First-principles data

DFT-PBEsol gives Sb substituting for As in BaTaRuAs2 (space group I-4m2) (1 in 10) a substitution energy E_sub of 0.94 eV.

r2SCAN+SOC gives the (110) surface of AgCu2Zn3 (space group P4/mmm) (8.0 Å film) an electron work function of 4.58 eV.

r2SCAN+SOC predicts that Sr2Pd(001) (space group Pnma, No. 62) (19.3 Å thin film) (remark: doubtful: it includes the strain energy of another functional's geometry) has a specific surface energy of 0.41 J/m^2.

DFT (LDA) predicts that Ta2VO6 (space group P4_2/mnm, No. 136) (remark: not the ground state) has a calculated electronic gap between occupied and empty levels of 0.000 eV.

MACE-MPA-0 (machine-learned potential) predicts that Pt substituting for Ag (12-fold site) in Ag3Cu4 (space group I4/mmm) (1 in 15) has a substitution energy E_sub of -0.05 eV.

DFT-PBEsol predicts that Pd2Sn (space group P-62m, No. 189) has a calculated VBM–CBM gap of 0.00 eV. When Pd2Sn (C37, Pnma) is measured, the band gap is 0 eV (a metal, no gap).

DFT (LDA) predicts that TiPdGe(11-20) (space group P-6m2, No. 187) (8.5 Å thin film) has an electronic density of states near the Fermi level (within about 0.2 eV) of 0.891 states/eV per atom.

DFT-r2SCAN gives NaMg7C12 (space group P1, No. 1) (dopant pair: middle) an energy change ΔE on forming the pair from isolated defects of 0.063 eV.

DFT-r2SCAN predicts that ordered CdSe0.5Te0.5 (space group Pmn2_1, No. 31) has a calculated VBM–CBM gap of 0.86 eV.

DFT-PBEsol gives ordered W0.5Mo0.5(100) (space group P4/nmm, No. 129) (4.4 Å thin film) (remark: doubtful) an electronic density of states near the Fermi level (within about 0.2 eV) of 0.930 states/eV per atom.

rVV10 gives neutral Nb on the Sn site (NbSn) (site 2 of 2) in NbMoSn2S8 (space group Pmm2, No. 25) (24-atom cell, μi = μi(pure element)) an E_form of -2.20 eV.

MS1 gives B3PAsSb(010) (space group Cm, No. 8) (6.8 Å thin film) (remark: doubtful: it includes the strain energy of another functional's geometry) a specific surface energy of 1.41 J/m^2.

r2SCAN+D4 predicts that Ga2AlB2P5 (space group Cm, No. 8) has an orientationally averaged effective hole mass (harmonic average) of 0.289 m₀.

DFT-HSE06 predicts that I at the Te position (ITe) in Cu4MnTe4 (space group I-42m, No. 121) (1 out of 16) has a total spin moment ms of the cell of 14.12 μ_B and a maximum site-projected spin moment of 4.288 μ_B.

mTASK predicts that the (001) surface of LaPtGa2 (space group Cmcm) (8.6 Å film) has an electronic density of states near the Fermi level (within about 0.2 eV) of 0.734 states/eV per atom.

DFT-r2SCAN predicts that a neutral missing Pd atom (VPd) (site 5 of 5) in ScPd14Ag (space group P4/mmm, No. 123) (32-atom cell, μi = μi(pure element)) has an E_form of 1.32 eV.

DFT-HSE06 predicts that the (001) surface of Gd2SCl4 (space group C2/c) (10.3 Å film) has an ionization potential (IP) of 8.33 eV.

TASK gives Bi2Sb2STe5 (space group P2/m, No. 10) a me* of 0.14 m₀.

HSE03 predicts that NbRh(010) (space group P2_1/m, No. 11) (11.4 Å thin film) (remark: doubtful: it includes the strain energy of another functional's geometry) has a specific surface energy of 2.51 J/m^2.

DFT-HSE06 predicts that Sc2Hf3N4(10-10) (space group P-3m1, No. 164) (8.3 Å thin film) (remark: doubtful: it includes the strain energy of another functional's geometry) has a specific surface energy of 2.75 J/m^2.

DFT-PBEsol gives PtNiCu6(010) (space group C2/m, No. 12) (5.5 Å thin film) an electron work function of 4.99 eV.

r2SCAN+rVV10 predicts that Cl at the Se position (ClSe) (next to 3 Ti) in TiSn2S2Se4 (space group P-3m1, No. 164) (1 out of 16) has a maximum site-projected spin moment of 0.309 μ_B.

DFT-PBEsol predicts that Mg3Y2(110) (space group P4/mmm, No. 123) (7.9 Å thin film) has a specific surface energy of 0.97 J/m^2.

MS1 gives La2H5 (space group I4_1/amd, No. 141) an electronic density of states near the Fermi level (within about 0.4 eV) of 0.165 states/eV per atom.